| crystal | space group | system | method | result |
|---|---|---|---|---|
| In3GaN4 | Pm | +1.2% shear strain between [010] and [100] | DFT (PBEsol) | lowest optical phonon frequency at Γ (imaginary shown as negative) 84.17 cm⁻¹ |
| B1 CsBr | - | -3% (001) biaxial strain | r2SCAN meta-GGA | lowest optical phonon frequency at Γ (imaginary shown as negative) 66.45 cm⁻¹ |
| α-quartz SiO2 | P3221 | - | PET-MAD-S 1.6 (machine-learned potential) | lowest optical phonon frequency at Γ (imaginary shown as negative) 127.5 cm⁻¹ |
| InGaN2 | P-4m2 | -0.5% biaxial strain in the (001) plane | PBE+D4 | lowest optical phonon frequency at Γ (imaginary shown as negative) 142.9 cm⁻¹ |
| LuScAl2O6 | I-42m | constrained to the LaScAl2O6 lattice | SevenNet-l3i5+D3(BJ) (machine-learned potential) | lowest optical phonon frequency at Γ (imaginary shown as negative) -250.0 cm⁻¹ |
| TiW | Cmmm | -0.8% biaxial strain in the (010) plane | EAM (force field) | lowest optical phonon frequency at Γ (imaginary shown as negative) 97.73 cm⁻¹ |
| SnTi2O6 | C222 | constrained to the GeTi2O6 lattice | DFT (PBE) | lowest optical phonon frequency at Γ (imaginary shown as negative) -130.1 cm⁻¹; direction-averaged optical dielectric constant 3.250 |
| h-BN | - | +1.5% [11-20]/[1-100] shear strain | optB88-vdW | lowest optical phonon frequency at Γ (imaginary shown as negative) 58.72 cm⁻¹ |
| CSi3O8 | Cmmm | - | MACE-MPA-0 (machine-learned potential) | lowest optical phonon frequency at Γ (imaginary shown as negative) -713.1 cm⁻¹ |
| ordered In0.5Ga0.5S | - | freestanding sheet, constrained to the InGaSe2 lattice | r2SCAN meta-GGA | lowest optical phonon frequency at Γ (imaginary shown as negative) 58.05 cm⁻¹ |
| CsHgSb | P63/mmc | - | PBE+D3(BJ) | lowest optical phonon frequency at Γ (imaginary shown as negative) 22.41 cm⁻¹ |
| CdSe | - | sheet | PET-OMAD-S (machine-learned potential) | lowest optical phonon frequency at Γ (imaginary shown as negative) 23.86 cm⁻¹ |
| PbLi6Sc | R-3m | - | PET-OMat-S (machine-learned potential) | lowest optical phonon frequency at Γ (imaginary shown as negative) 45.92 cm⁻¹ |
| half-Heusler TiPtGe | F-43m | +2.4% [001] uniaxial strain | DFT (PBE) | lowest optical phonon frequency at Γ (imaginary shown as negative) 183.3 cm⁻¹; direction-averaged optical dielectric constant 20.08; isotropically averaged refractive index n(λ → ∞) 4.481 |
| CoAg2 | Fm-3m | - | EAM (force field) | lowest optical phonon frequency at Γ (imaginary shown as negative) 137.9 cm⁻¹ |
| Ca2PBr | P-6m2 | - | DFT (PBEsol) | lowest optical phonon frequency at Γ (imaginary shown as negative) 88.61 cm⁻¹ |